Simulation summary

MgAl2V3O8 [R-3m] | r²SCAN | ΔHf -2.90 eV atom⁻¹
MgCsSiTe₃ [P2₁/c, no. 14] | r2SCAN+rVV10 | ΔHf -0.81 eV atom⁻¹
Ir₃Th₃O₁₁ [Pn3̄, no. 201] | r²SCAN | ΔHf -2.43 eV atom⁻¹
Cu₄PSe₄I [I4̄, no. 82] | r²SCAN | ΔHf -0.20 eV atom⁻¹
Mo₂Ti₆Sc₂NaN₁₁ [R3̄m, no. 166] | r²SCAN | ΔHf -1.60 eV atom⁻¹
Tl₂Ti₂N [P6₃/mmc, no. 194] | r²SCAN | ΔHf -0.77 eV atom⁻¹
SnSr₃Se₄ [Cmmm, no. 65] | r2SCAN+rVV10 | ΔHf -1.87 eV atom⁻¹
Sc₂MgSe₄ spinel | r²SCAN | ΔHf -1.83 eV atom⁻¹
Be4TeO7 [P63mc] | r²SCAN | ΔHf -2.36 eV atom⁻¹
Pt₅Si₄ [P3̄m1, no. 164] | r²SCAN | ΔHf -0.55 eV atom⁻¹
Ni₈Sb₁₁Te₅ [R3, no. 146] | r²SCAN | ΔHf -0.18 eV atom⁻¹
PbZn₁₅Ge₈Si₈As₃₂ [P4̄, no. 81], NSP calculation | r2SCANh | ΔHf -0.23 eV atom⁻¹